Calculated properties

formula; symmetry; system; method; result
HfMgSe₃; #148; neutral missing Se atom (VSe), Se-rich regime; r²SCAN; ΔE_f 4.3 eV
GeS₃Sn₂; #62; -; r2SCAN+rVV10; calculated band gap 0.9 eV